First-principles data

DFT (r2SCAN) predicts that intermetallic YZrAg$_{4}$ (P4/mmm) has a volume of 20.0 Å³/atom.